Calculated properties

Task: estimate the r²SCAN result for an unsupported 1.09-nm-thick nanosheet with (111) faces, made of Al<sub>2</sub>Sc (#227) (9-atomic-layer slab, both surfaces Al-terminated, unrelaxed spacing of 1.64 Å to the subsurface Sc layer, T = 300 K, transport along [10-1]) (remark: not checked against measurements).
Answer: ballistic electrical conductance per unit width with a rigid -0.2 eV shift of the Fermi level 8.12 G₀/nm, ballistic electrical conductance per unit width with a rigid -0.1 eV shift of the Fermi level 7.53 G₀/nm, ballistic electrical conductance per unit width with a rigid +0.1 eV shift of the Fermi level 6.68 G₀/nm and ballistic electrical conductance per unit width with a rigid +0.2 eV shift of the Fermi level 5.18 G₀/nm

Q: What does r²SCAN on PBEsol geometries give for amorphous Ru<sub>54</sub>Si<sub>36</sub>O<sub>10</sub> (a-Ru<sub>54</sub>Si<sub>36</sub>O<sub>10</sub>) (quenched from the melt) (remark: its elements have begun to separate, so it may depend on the cell's size; a learned potential made the glass)?
A: The D(E<sub>F</sub>) is 0.54 states/(eV atom).

Q: What does PBEsol ΔSCF on r²SCAN+rVV10 geometries give for a Ta atom (in C6H18N3Ta; bonded to 3 N, and to 2 O of the surface) of the adsorbed product of the step O-H* + O-Ta(NMe2)4* → (O)2Ta(NMe2)3* + HNMe2 (earlier: Ta(NMe2)5 binds at O-H and loses NMe2 as HNMe2) on OH-terminated amorphous InGaZnO<sub>4</sub> (6.9 OH nm⁻²) (adsorption density 0.86 nm⁻²) (remark: its lab check passed, but had no case like this; one small patch, and a learned potential made the glass; the surface is metastable, as it has a lower form; its calibration, in a metal, may not carry over; the product may have lower forms; less sure for a transition metal in a compound)?
A: The BE(Ta 4f7/2) relative to E<sub>vac</sub> of the surface prior to adsorption (single-line experimental calibration) is 29.75 eV.

Q: What does HSE06 give for an O vacancy near the interface of orthorhombic HfO2(100) on amorphous Al2O3 (2.1 Å into the orthorhombic HfO2 from interface 2, at a site bonded to 3 Hf, Fermi level at the VBM of orthorhombic HfO2, against O2 molecules) (remark: one site in one model; not checked against measurements)?
A: The E<sub>form</sub>(q = +2) is -1.29 eV, the E<sub>form</sub>(q = +1) is 2.35 eV, the E<sub>form</sub>(q = 0) is 6.29 eV, the E<sub>form</sub>(q = -1) is 11.68 eV and the E<sub>form</sub>(q = -2) is 16.81 eV.

Q: What does LAK on r²SCAN geometries give for an In atom (bonded to 6 O; 3.42 Å from the defect) at an O vacancy holding two H (charge 0; as two H on metals; the missing O was bonded to 3 In and 1 Ga; nearest metals Ga at 2.1 Å, In at 2.2 Å, In at 2.2 Å, In at 2.3 Å and In at 3.6 Å) in amorphous oxide of In and Ga in the atomic ratio 3:1 (remark: such values missed their lab check, which had only other elements; a learned potential made the glass)?
A: The ¹¹⁵In quadrupolar coupling constant C_Q is 255 MHz.

Q: What does rev-vdW-DF2 give for CH on Se's site in free-standing monolayer GaSe (remark: not checked against measurements)?
A: The formation energy when neutral (from graphite, H2 gas and solid Se) is 2.78 eV.

Q: What does DD-PBE0 on HSE06 geometries give for Mg on Si's site next to interstitial Na in alpha-quartz SiO2 (P3221) (charge 0, spin 1/2, about C1 symmetry, nucleus: Si with 4 O at 1.60 to 1.64 Å, 1.64 Å from the atom with the most spin)?
A: The spin-up minus spin-down electron count in the atom's Voronoi cell is -0.001 electrons.

Task: estimate the rev-vdW-DF2 result for the band of the antisymmetric N-C stretch of CH3 bonded to N (mixed with the rock of CH3 bonded to N; the 3rd highest in wavenumber of 3 such; 3 modes per cell) at the reacting site after the step Ti(NMe2)4 → Ti(NMe2)3* + NMe2* on bare Ir(111) (1.0 nm² cell) (remark: such values missed their lab check in r2SCAN+rVV10; the product may have lower forms).
Answer: harmonic vibrational frequency (intensity-weighted average) 996 cm^-1

Task: estimate the r²SCAN result for Mn on Si's site at the 30° Shockley partial in Si (Fd-3m) (Burgers vector 1/6⟨112⟩, line along ⟨110⟩, glide plane (111), core structure: glide set, with its core atoms paired along the line, one defect per 15.4 Å of line) (remark: this method missed its lab check).
Answer: binding energy to the dislocation (positive = attractive) for a mid-gap Fermi level, charge state -1 at the core and 0 in the bulk 0.94 eV, binding energy to the dislocation in charge state 0 (positive = attractive) 0.90 eV and binding energy to the dislocation in charge state -1 (positive = attractive) 1.06 eV

Task: estimate the optB88-vdW//rev-vdW-DF2 result for the AlH(CH<sub>3</sub>)<sub>2</sub>* → Al(CH<sub>3</sub>)<sub>2</sub>* + H* step on Al-terminated Al<sub>3</sub>Ta(110) at a N(CH<sub>3</sub>)<sub>2</sub> precoverage of 3.6 nm⁻² (simulation cell of 1.4 nm² in the surface plane) (remark: this method puts whole depositions too far uphill; the layer rearranges into a higher form than its reference, and a lower one may exist).
Answer: ΔE of reaction with adsorbates at infinite separation -0.25 eV

Task: estimate the r²SCAN result for a Ti–H defect pair (Ti<sub>Hf</sub>–H<sub>i</sub>) in m-HfO<sub>2</sub> (μ<sub>tot</sub>(q = -2) = 1 μB, μ<sub>tot</sub>(q = -3) = 2 μB) (remark: the pair isn't bound at some charges; one charge would lose its carrier to a band; from an extrapolated curve; such values missed their lab check).
Answer: ΔE<sub>rel</sub> at q = -3, initial geometry q = -2 0.71 eV and Huang–Rhys factor S for relaxation in charge state -3 from the geometry of charge state -2 14

Task: estimate the PBEsol ΔSCF on r²SCAN+rVV10 geometries result for a C atom (in C5H7O2; bonded to 3 H and C; one of 2 alike) of reacted acetylacetone (enol) (split into C5H7O2 (on Y) and H (on O)) on hydroxylated bixbyite Y2O3(111), with 3.1 bridging OH per nm² (coverage 0.52 per nm²) (remark: not checked against measurements; other products may be lower).
Answer: core-level shift of C 1s with respect to the C bonded to 3 H and C in gaseous acetylacetone, averaged over 2 such atoms -1.56 eV

Task: estimate the r²SCAN result for an O atom (bonded to 1 In, 1 Ga and 1 Zn; 3.16 Å from the defect) at an O vacancy (charge 0; the missing O was bonded to 1 Ga and 3 Zn; nearest metals Ga at 1.6 Å, Zn at 1.7 Å, Zn at 1.8 Å, Zn at 2.7 Å and Zn at 3.0 Å) in amorphous mixed oxide of indium, gallium and zinc in the atomic proportions 1:3:6 (remark: not checked against measurements; a learned potential made the glass; with the core hole its sign may differ).
Answer: O 1s binding energy shift in the initial-state approximation, relative to the O mean in the pristine film -0.09 eV and O 1s BE shift (initial state only, same atom, defective minus pristine) -0.13 eV

Q: What does ωB97X-D3(BJ) give for the gas-phase protolysis Sc(Me-amd)3 + N2H4 → Sc(Me-amd)2(NH2NH) + HMe-amd (HMe-amd: N,N'-dimethylacetamidine, Me-amd: N,N'-dimethylacetamidinate)?
A: The 298 K reaction entropy at 1 bar is 43.5 J/(mol K) and the vibrational zero-point term in Δ<sub>r</sub>H is -0.7 kJ/mol.

Q: What does HISS give for Ti substituting for Al near the a-Al<sub>2</sub>O<sub>3</sub>/a-InGa<sub>3</sub>Zn<sub>2</sub>O<sub>8</sub> interface (0.0 Å into the amorphous InGa3Zn2O8 from interface 1, at a site bonded to 5 O, Fermi level at the VBM of amorphous InGa3Zn2O8, against hcp Ti and fcc Al) (remark: one site in one model; a hybrid's energy for a metal is a doubtful reference; not checked against measurements)?
A: The E<sub>form</sub>(q = +1) is -3.72 eV and the E<sub>form</sub>(q = 0) is 0.26 eV.

Q: What does r²SCAN+rVV10 give for the band of the C-H stretch of CH bonded to two C and Rh (the higher in wavenumber of 2 such; 4 modes per cell) at the reacting site before the step C5H5* + H* → CpH (earlier: CpH dissociates at a bond to H) on clean Rh(111) (lateral cell size 1.0 nm²) (remark: such values missed their lab check in r2SCAN+rVV10)?
A: The harmonic vibrational frequency (intensity-weighted average) is 3166 cm^-1, the anharmonic wavenumber ν̃_anh (Morse approximation) is 3036 cm^-1 and the harmonic vibrational frequency upon H-to-D isotopic substitution is 2345 cm^-1.

Task: estimate the r²SCAN-D4//ωB97X-D3(BJ) result for the product complex of the gas-phase silylation WH2Cp2 + Si2Cl6 → WH(SiCl3)Cp2 + SiHCl3 (S = 0) (remark: not checked against measurements).
Answer: H(298 K) − ΣH(free reactants, 298 K) -89.4 kJ/mol

Task: estimate the r²SCAN result for oxygen vacancy with incorporated hydrogen near the interface between amorphous La<sub>2</sub>O<sub>3</sub> and the amorphous SiO<sub>2</sub> beneath it (1.8 Å deep in a-La<sub>2</sub>O<sub>3</sub>, measured from interface 1) (remark: one site in one model; the defect moves or rebonds away from this site; a lower structure may be missing; the passivant doesn't stay bonded at the defect; a nearby site is lower; a lower state of another sort isn't counted; includes a wider rearrangement of the stack; an unsure charge correction; not checked against measurements).
Answer: E<sub>b</sub>(H) at constant q = +2 (vs. free H atom, E<sub>b</sub> > 0 means bound) 1.08 eV

Task: estimate the HSE06 result for the N_O substitutional defect near the SiO<sub>2</sub>/Al<sub>0.25</sub>Ga<sub>0.75</sub>N interface, polar-face model (d = 2.2 Å into a-SiO<sub>2</sub> from the metal-polar (0001) Al<sub>0.25</sub>Ga<sub>0.75</sub>N interface (#1), 2 Si nearest neighbours) (remark: one site in one model).
Answer: integrated spin density in charge state +1 0.00 μB, length of the shortest bond formed by the N atom, with O, charge state +1 1.409 Å and IAO partial charge on N (charge state +1) -0.66 e

Q: What does r²SCAN+rVV10 give for the reaction Si-O + HF → Si-F + H-O of one molecule with one Si-O bond in amorphous Na2Si2O5 (at one 1.61 Å bond picked as typical, with the attacked Si bonded to 4 O, and the leaving O to 2 Si at an angle of 162° to the bond, with the molecule beside it, before it reacts) (remark: a learned potential made the glass; other bonds change too)?
A: The net atomic charge on the attacked Si (Bader) is 3.26 e, the Bader charge q(O) of the leaving atom is -1.64 e, the partial charge (Bader) on the molecule's F is -0.81 e and the Bader charge on the transferred H atom is 0.76 e.

Q: What does rev-vdW-DF2 give for CH<sub>3</sub>CCHCCH adsorbate on NiAl(100), Al-terminated?
A: The d<sub>min</sub>(C–Al), adsorbate C to surface Al is 1.98 Å and the largest C-C bond length inside the adsorbate is 1.54 Å.

Task: estimate the PBEsol ΔSCF on r²SCAN geometries result for an Al–Ca defect pair (Al<sub>Zr</sub>–Ca<sub>Zr</sub>) in monoclinic ZrO<sub>2</sub> (charge -3, atom: Al with 6 O at 1.83 to 2.12 Å, part of the defect) (remark: such values missed their lab check, which had only other elements).
Answer: Al 2p XPS chemical shift vs. Al on the Zr site (q = -1) -0.57 eV

Task: estimate the r²SCAN+rVV10//rev-vdW-DF2 result for SiH<sub>2</sub>Cl on Ni-terminated δ-Ni<sub>2</sub>Si(100) (b < a < c setting) with 13.4 Si nm⁻² preadsorbed (simulation cell of 1.05 nm² in the surface plane) (remark: the same calculation in rev-vdW-DF2 missed its lab check on clean surfaces; the surface itself rearranges).
Answer: ΔE<sub>form</sub> with SiH<sub>4</sub>, HCl and H<sub>2</sub> gases as the energy reference -2.06 eV and adsorption energy difference from the bare surface (positive if weaker) 1.00 eV

Task: estimate the PBEsol on HSE06 geometries result for Hg on Si's site in 4H-SiC (P63mc) (4H polytype, charge -1, spin 1/2, on the hexagonal site of Si, about C1 symmetry, nucleus: C with 3 Si at 1.84 to 1.85 Å and 1 Hg at 2.22 Å, with the most spin).
Answer: ¹³C isotropic hyperfine parameter a<sub>iso</sub> 23.0 MHz, anisotropic ¹³C HFC A<sub>aniso</sub> (A∥ = A<sub>iso</sub> + 2A_aniso) 28.3 MHz and spin-up minus spin-down electron count in the atom's Voronoi cell 0.294 electrons

Task: estimate the transition-state theory on r²SCAN+rVV10 result for the reaction Hf-N + H2 → Hf-H + H-N of one molecule with one Hf-N bond in Hf<sub>2</sub>Si<sub>2</sub>O<sub>5</sub>N<sub>2</sub> (amorphous) (one low-product-energy Hf–N bond of 2.05 Å, attacked Hf with 3 N and 3 O neighbours, leaving N with 1 Si and 2 Hf neighbours, bond angles of 116° and 130° to it at the leaving N) (remark: not checked against measurements; a learned potential made the glass; may be several orders of magnitude too high; the search is unsure in glasses with a metal; the attacked bond doesn't fully break; no tunnelling or back reaction).
Answer: base-10 logarithm of the unimolecular rate constant in s⁻¹ for reaction of the pre-reactive complex at 25 °C 5.8 and log₁₀ k<sub>eff</sub> (effective rate per bond in s⁻¹, equilibrium with 1 bar gas, 25 °C) -8.4

Q: What does RPBE//rev-vdW-DF2 give for the reaction AlH3(N(CH3)3)* → AlH3* + N(CH3)3* on Al/Rh-terminated RhAl(110) precovered with 3.0 PF3 per nm² (simulation cell of 1.01 nm² in the surface plane) (remark: no saddle, and the path may rise further)?
A: The energy barrier of the proposed pathway from the adsorbed reactant is 0.70 eV and the apparent activation energy along the proposed path, relative to the reactant in the gas phase is -1.02 eV.

Task: estimate the r²SCAN+rVV10//rev-vdW-DF2 result for adsorbed CH<sub>3</sub>CH(CH<sub>3</sub>)NH → adsorbed CH<sub>3</sub>CH(CH<sub>3</sub>)N + adsorbed H on η2-CuAl(001) with Al/Cu termination, lattice axes labelled so that b < c < a (remark: the same calculation in rev-vdW-DF2 missed its lab check).
Answer: forward activation barrier from the adsorbed reactant 1.60 eV

Q: What does r²SCAN give for Au<sub>i</sub> diffusion in TiSi<sub>2</sub> (#63) (axes a < c < b)?
A: The magnetic moment of Au at the transition state is 0 μB, the relaxation volume ΔV<sub>rel</sub> at the transition state is 29.9 Å^3, the d<sub>min</sub>(Au-Si) at the TS is 2.25 Å and the d<sub>min</sub>(Au-Ti) at the TS is 2.63 Å.

Task: estimate the r²SCAN with a full core hole result for an O atom (neighbours Ga at 1.88 Å (which has 4 O), Zn at 1.94 Å (4 O), Zn at 2.03 Å (5 O), In at 2.26 Å (5 O)) in amorphous mixed oxide of indium, gallium and zinc in the atomic proportions 1:1:2 (defect-free, melt-quenched sample 6, broadened by 1 eV, energy scale aligned to the experimental peak of ZnO) (remark: such values missed their lab check; a learned potential made the glass).
Answer: O K-edge XANES onset energy at σ = 0.25 Mb 532.22 eV, centre of gravity of the oxygen K-edge X-ray absorption spectrum over 528–548 eV 538.76 eV, location of the 1st of 4 maxima in the O K-edge absorption cross-section 535.1 eV, position of the 2nd of 4 oxygen K-edge absorption peaks 536.7 eV, O K-edge XANES peak position (peak 3 of 4) 538.6 eV and location of the 4th of 4 maxima in the O K-edge absorption cross-section 542.9 eV

Task: estimate the rev-vdW-DF2 result for Mo(N(CH3)2)4 adsorbed on Si-terminated tetragonal MoSi2(112) (remark: this method missed its lab check on binding energies; some starts fell apart, so it may be short-lived).
Answer: ΔG<sub>ads</sub> (harmonic approximation, 200 °C, 10 Pa) -1.16 eV, ΔG<sub>ads</sub> (harmonic approximation, 300 °C, 10 Pa) -0.77 eV and ΔG<sub>ads</sub> (harmonic approximation, 400 °C, 10 Pa) -0.38 eV

Q: What does r²SCAN give for an Ag dopant on a Hf site in HfZrO<sub>4</sub> (#7) (μ<sub>tot</sub>(q = -1) = 0 μB, μ<sub>tot</sub>(q = -2) = 1 μB) (remark: this method missed its lab check)?
A: The (-/2-) level relative to the valence band maximum is 1.31 eV and the (-/2-) level's depth below the conduction band minimum is 3.16 eV.

Q: What does r²SCAN give for the 48 Ga atoms in amorphous In-Ga oxide (In:Ga = 1:2) (defect-free, quenched sample 7) (remark: not checked against measurements; a learned potential made the glass)?
A: The mean Ga 1s core-level binding-energy shift in the initial-state approximation for the 31 sites bonded to 4 O, with respect to the mean of all Ga sites is 0.00 eV, the mean Ga 1s core-level binding-energy shift in the initial-state approximation for the 14 sites bonded to 5 O, with respect to the mean of all Ga sites is 0.01 eV and the mean Ga 1s core-level binding-energy shift in the initial-state approximation for the 3 sites bonded to 6 O, with respect to the mean of all Ga sites is -0.09 eV.